{"formula": "Na3VH6", "sg": "R-3", "xc": "DFT (PBEsol)", "remark": "without LO-TO splitting", "top optical phonon [cm-1]": 1611}
{"formula": "Sr3PbO4", "sg": "Amm2", "case": "+1.5% biaxial strain in the (100) plane", "xc": "DFT (PBEsol)", "remark": "without LO-TO splitting", "top optical phonon [cm-1]": 288}
{"formula": "NiPd", "sg": "R-3m", "case": "lattice parameters set to NiCu values", "xc": "r2SCAN meta-GGA", "remark": "without LO-TO splitting", "top optical phonon [cm-1]": 376}
{"formula": "SrPbCu2As2", "sg": "P-3m1", "xc": "PET-OMat-S (machine-learned potential)", "remark": "without LO-TO splitting", "top optical phonon [cm-1]": 196}
{"formula": "TaO", "sg": "R-3m", "case": "under 16 GPa pressure", "xc": "DFT (PBEsol)", "remark": "without LO-TO splitting", "top optical phonon [cm-1]": 407}
{"formula": "Mg2Hg2S3Se", "sg": "P3m1", "case": "on the lattice of Mg2Cd2S3Se", "xc": "HSE06 hybrid DFT", "remark": "without LO-TO splitting", "top optical phonon [cm-1]": 364}
{"formula": "Ca4CoCuAg2N2", "sg": "I4/mmm", "case": "lattice parameters set to Sr4CoCuAg2N2 values", "xc": "DFT (PBEsol)", "remark": "without LO-TO splitting", "top optical phonon [cm-1]": 757}
{"formula": "Ta2Ti2CN3", "sg": "P3m1", "xc": "DFT (PBEsol)", "remark": "without LO-TO splitting", "top optical phonon [cm-1]": 673}
{"formula": "VMo2", "sg": "Cmcm", "xc": "DFT (PBEsol)", "remark": "without LO-TO splitting", "top optical phonon [cm-1]": 300}
{"formula": "Sc2Cd", "sg": "Cmcm", "xc": "PET-OMat-S (machine-learned potential)", "remark": "without LO-TO splitting", "top optical phonon [cm-1]": 232}
{"formula": "1T-SnSe2", "sg": "P-3m1", "xc": "PET-OMat-S+D3(BJ) (machine-learned potential)", "remark": "without LO-TO splitting", "top optical phonon [cm-1]": 246}
{"formula": "SnHg3ZnS5", "sg": "R3m", "xc": "MACE-MPA-0 (machine-learned potential)", "remark": "without LO-TO splitting", "top optical phonon [cm-1]": 292}
{"formula": "InSbGeS4", "sg": "R3m", "xc": "rVV10", "remark": "without LO-TO splitting", "top optical phonon [cm-1]": 275}
{"formula": "RhPt2Pd", "sg": "P4/mmm", "xc": "r2SCAN meta-GGA", "remark": "without LO-TO splitting", "top optical phonon [cm-1]": 213}
{"formula": "ZnBiS2I", "sg": "C2/m", "xc": "HSE06 hybrid DFT", "remark": "without LO-TO splitting", "top optical phonon [cm-1]": 321}
{"formula": "BaWF6", "sg": "P312", "xc": "r2SCAN meta-GGA", "remark": "without LO-TO splitting", "top optical phonon [cm-1]": 620}
{"formula": "ordered In0.5Al0.5As0.25Sb0.75", "sg": "P-4m2", "xc": "r2SCAN meta-GGA", "remark": "without LO-TO splitting", "top optical phonon [cm-1]": 329}
{"formula": "Cs2HfBr5I", "sg": "I4mm", "case": "+2% uniaxial strain along [110], other dimensions held", "xc": "r2SCAN meta-GGA", "remark": "without LO-TO splitting", "top optical phonon [cm-1]": 195}
{"formula": "omega-phase Ti", "case": "under uniaxial strain of +0.75% in the [0001] direction", "xc": "r2SCAN meta-GGA", "remark": "without LO-TO splitting", "top optical phonon [cm-1]": 233}
{"formula": "VMoIrCu", "sg": "Pmmm", "xc": "DFT (PBEsol)", "remark": "without LO-TO splitting", "top optical phonon [cm-1]": 271}
{"formula": "As2SnSe5", "sg": "P1", "case": "lattice parameters set to Sb2SnSe5 values", "xc": "rVV10", "remark": "without LO-TO splitting", "top optical phonon [cm-1]": 248}
{"formula": "In3Sn2", "sg": "P-3m1", "xc": "SOGGA11", "remark": "without LO-TO splitting", "top optical phonon [cm-1]": 120}
{"formula": "delafossite YCuO2", "sg": "R-3m", "case": "under biaxial strain of +2% in the (11-20) plane", "xc": "DFT (PBEsol)", "remark": "without LO-TO splitting", "top optical phonon [cm-1]": 643}
{"formula": "ordered Cd0.25Zn0.75Te", "sg": "P-43m", "xc": "r2SCAN meta-GGA", "remark": "without LO-TO splitting", "top optical phonon [cm-1]": 173}
{"formula": "PbSe2", "sg": "I4/mcm", "xc": "r2SCAN meta-GGA", "remark": "without LO-TO splitting", "top optical phonon [cm-1]": 271}
{"formula": "Pb3Hg5S6Se2", "sg": "P3m1", "case": "lattice parameters set to Cd3Hg5S6Se2 values", "xc": "r2SCAN meta-GGA", "remark": "without LO-TO splitting", "top optical phonon [cm-1]": 306}
{"formula": "ordered Mg0.4Cd0.6Se0.2Te0.8", "sg": "R3m", "case": "under biaxial strain of +0.8% in the (10-10) plane", "xc": "DFT (PBEsol)", "remark": "without LO-TO splitting", "top optical phonon [cm-1]": 293}
{"formula": "ZrPtSe3Te", "sg": "P3m1", "xc": "rVV10", "remark": "without LO-TO splitting", "top optical phonon [cm-1]": 234}
{"formula": "MgSnO3", "sg": "Cmcm", "xc": "DFT (PBEsol)", "remark": "without LO-TO splitting", "top optical phonon [cm-1]": 660}
{"formula": "MgSnTe2", "sg": "R-3m", "case": "under 2 GPa pressure", "xc": "r2SCAN meta-GGA", "remark": "without LO-TO splitting", "top optical phonon [cm-1]": 259}
{"formula": "Heusler FeCo2Ge", "xc": "PET-OMat-S (machine-learned potential)", "remark": "without LO-TO splitting", "top optical phonon [cm-1]": 234}
{"formula": "ordered MoTa0.5Nb0.5C2", "sg": "Pmmm", "xc": "PET-OMAD-S (machine-learned potential)", "remark": "without LO-TO splitting", "top optical phonon [cm-1]": 692}